Simulation summary

At the revTPSS level, Sc₂InAlO₆ (scandium indium aluminum oxide) (P-6m2) (remark: doubtful: it includes the strain energy of another functional's geometry) shows a ΔHf of -2.82 eV atom⁻¹. According to GFN1-xTB (tight binding), B6N5As (P-6m2) (remark: doubtful: it relaxed to a cell whose proportions differ from the given one's by over 8%) has a bulk modulus of 130 GPa. According to MACE-MPA-0 (machine-learned potential), CrMnSe₂ (chromium manganese selenide) (Imm2) has a GH of 24.61 GPa, an isotropic Young's modulus in the Voigt–Reuss–Hill (VRH) scheme of 64.48 GPa, a Poisson's ratio from the Hill-averaged bulk and shear moduli of 0.310, a longitudinal acoustic velocity (polycrystalline average) of 3.974 km/s, a shear sound speed (polycrystalline) of 2.084 km/s and a Debye temperature (elastic) of 258.2 K. At the DFT-PBEsol level, Sr₂GeVO₆ (P-3m1) shows an atomic volume of 12.5 Å³ per atom. According to DFT-PBE, a 2D sheet of BiSbSe₃ has a calculated bandgap energy of 0.64 eV. At the DFT-PBE level, GaAlAsSb (P3m1) (under biaxial strain of -1.5% in the (0001) plane) (remark: without LO-TO splitting) shows a top zone-centre optical mode of 350 cm-1. At the DFT-PBE level, orthorhombic NiGe (Pnma) shows a largest Ni–ligand distance in the first coordination shell of 2.814 Å. At the MACE-MPA-0 (machine-learned potential) level, Fe₂Ni₅ intermetallic (R-3m) (under biaxial strain of +0.75% in the (11-20) plane) shows an E(ε) − E(0) of 1.453 meV atom⁻¹ and an average in-plane stress (σxx + σyy)/2 (tensile > 0) of 2.725 GPa. At the DFT (r2SCAN) level, BiSbTe₃ (Immm) shows a N(E) within ~0.2 eV of EF of 0.636 states/eV per atom. According to SCAN, SnSi₂ (tin silicide) (I4/mmm) (remark: doubtful: it includes the strain energy of another functional's geometry) has an energy relative to the Imm2 phase of 416.6 meV atom⁻¹. According to DFT-PBEsol, La₂CoTi₃O₁₀ (lanthanum cobalt titanium oxide) (I-4m2) has an atomic volume of 12.0 Å³ per atom. At the DFT-PBEsol level, BaAlS2F (P4/mmm) shows an atomic volume of 18.7 Å³ per atom.